Computed values

YSc5N6 [P2/m] by LDA -> calculated Eg 0.0 eV
ordered Sn0.25Si0.75 [P-4m2] by GW (G₀W₀@PBE) -> calculated Eg 0.7 eV
ScGaN2 [P3m1] by PBE -> calculated Eg 2.0 eV
purple plague (AuAl2), -1.5% uniaxial strain parallel to [001] by PBE -> calculated Eg 0.0 eV; vs experimental value: unstrained AuAl2 (Fm-3m): band gap 0 eV (a metal, no gap)
Sc3InAl2N6 [P3m1], external pressure of 4 GPa by SCAN (remark: doubtful: the k-points may have missed a band edge, or a crossing of bands) -> calculated Eg 0.9 eV
AlTaTe4 [P-6m2] by PBE+rVV10L -> calculated Eg 0.0 eV
Ca2InTaO6 [I4/m] by HSE06@PBE -> calculated Eg 5.7 eV
tetragonal PbTiO3 [P4mm], +1.6% uniaxial strain along [110] by PBEsol -> calculated Eg 1.6 eV